Calculated properties

r2SCAN predicts that Fe1 Ni1 Sn2 Ta2 (space group I-42d) has a 5d-projected electron count per Ta site in the occupied bands of 4.0, a barycentre of the filled part of the Ta 5d band referenced to the valence band edge Ev of -2.08 eV, a 3d-projected electron count per Fe site in the occupied bands of 7.0, a barycentre of the filled part of the Fe 3d band referenced to the valence band edge Ev of -1.28 eV, a 3d-projected electron count per Ni site in the occupied bands of 8.8 and a barycentre of the filled part of the Ni 3d band referenced to the valence band edge Ev of -2.51 eV.

r2SCAN gives Y3Pd2Sn3 (space group P-62m) a 4d-projected electron count per Y site in the occupied bands of 2.1, an yttrium 4d band centre (filled states only, Fermi level at zero) of -2.52 eV, a 4d-projected electron count per Pd site in the occupied bands of 9.3, a palladium 4d band centre (filled states only, Fermi level at zero) of -3.58 eV, a 5s-projected electron count per Sn site in the occupied bands of 1.4 and a tin 5s band centre (filled states only, Fermi level at zero) of -7.53 eV.

r2SCAN gives Pd1 Pt5 Sb2 (space group Pbam) a 4d-projected electron count per Pd site in the occupied bands of 9.3, a palladium 4d band centre (filled states only, Fermi level at zero) of -3.29 eV, a 5d-projected electron count per Pt site in the occupied bands of 9.1, a platinum 5d band centre (filled states only, Fermi level at zero) of -3.45 eV, a 5s-projected electron count per Sb site in the occupied bands of 1.6 and an antimony 5s band centre (filled states only, Fermi level at zero) of -10.45 eV.

r2SCAN+rVV10 predicts that Al1 Cu1 Sr1 Te3 (space group P21/m) has a 3d-projected electron count per Cu site in the occupied bands of 9.8, a barycentre of the filled part of the Cu 3d band referenced to the valence band edge Ev of -2.71 eV, a 3p-projected electron count per Al site in the occupied bands of 1.9, a 5s-projected electron count per Te site in the occupied bands of 1.7, a barycentre of the filled part of the Te 5s band referenced to the valence band edge Ev of -11.60 eV and a 5p-projected electron count per Te site in the occupied bands of 4.8.

r2SCAN+rVV10 predicts that Rb2TcI4Cl2 (space group C2/m) has a 4p-projected electron count per Rb site in the occupied bands of 6.0, a barycentre of the filled part of the Rb 4p band referenced to the valence band edge Ev of -10.08 eV, a 4d-projected electron count per Tc site in the occupied bands of 5.4, a barycentre of the filled part of the Tc 4d band referenced to the valence band edge Ev of -3.03 eV, a 5p-projected electron count per I site in the occupied bands of 5.4 and a barycentre of the filled part of the I 5p band referenced to the valence band edge Ev of -1.63 eV.

r2SCAN+rVV10 predicts that Bi2 Ca3 Li3 Sb1 (space group P-62m) has a 6s-projected electron count per Bi site in the occupied bands of 1.8, a barycentre of the filled part of the Bi 6s band referenced to the valence band edge Ev of -10.19 eV, a 6p-projected electron count per Bi site in the occupied bands of 4.9, a barycentre of the filled part of the Bi 6p band referenced to the valence band edge Ev of -1.59 eV, a 5s-projected electron count per Sb site in the occupied bands of 1.7 and a barycentre of the filled part of the Sb 5s band referenced to the valence band edge Ev of -8.68 eV.

r2SCAN gives As2 Ba1 Cu4 (space group R-3m) a 4p-projected electron count per As site in the occupied bands of 4.4 and an arsenic 4p band centre (filled states only, Fermi level at zero) of -3.65 eV.

r2SCAN predicts that Au2 Ga1 Y1 (space group R-3m) has a 4p-projected electron count per Ga site in the occupied bands of 2.5 and a gallium 4p band centre (filled states only, Fermi level at zero) of -3.33 eV.

r2SCAN+rVV10 predicts that Cs1 Hg1 Pu1 Se3 (space group Cmcm) has a 5p-projected electron count per Cs site in the occupied bands of 6.0, a barycentre of the filled part of the Cs 5p band referenced to the valence band edge Ev of -8.97 eV, a 5d-projected electron count per Hg site in the occupied bands of 9.9, a barycentre of the filled part of the Hg 5d band referenced to the valence band edge Ev of -7.60 eV, a 6d-projected electron count per Pu site in the occupied bands of 2.1 and a 5f-projected electron count per Pu site in the occupied bands of 5.4.

r2SCAN gives SrPt3In3 (space group Pmmn) a 5d-projected electron count per Pt site in the occupied bands of 9.1, a platinum 5d band centre (filled states only, Fermi level at zero) of -3.13 eV, a 5s-projected electron count per In site in the occupied bands of 1.2, an indium 5s band centre (filled states only, Fermi level at zero) of -5.93 eV, a 5p-projected electron count per In site in the occupied bands of 2.1 and an indium 5p band centre (filled states only, Fermi level at zero) of -3.45 eV.

r2SCAN+rVV10 gives Au1 Rb3 Te1 (space group P21/m) a 4p-projected electron count per Rb site in the occupied bands of 6.0, a barycentre of the filled part of the Rb 4p band referenced to the valence band edge Ev of -12.22 eV, a 5d-projected electron count per Au site in the occupied bands of 9.9, a barycentre of the filled part of the Au 5d band referenced to the valence band edge Ev of -3.29 eV, a 5s-projected electron count per Te site in the occupied bands of 1.8 and a barycentre of the filled part of the Te 5s band referenced to the valence band edge Ev of -10.00 eV.

r2SCAN gives Ba8 In1 Pd1 Pt2 (space group P2/m) a 5p-projected electron count per Ba site in the occupied bands of 6.0, a barium 5p band centre (filled states only, Fermi level at zero) of -14.37 eV, a 4d-projected electron count per Pd site in the occupied bands of 9.7, a palladium 4d band centre (filled states only, Fermi level at zero) of -2.86 eV, a 5d-projected electron count per Pt site in the occupied bands of 9.6 and a platinum 5d band centre (filled states only, Fermi level at zero) of -2.98 eV.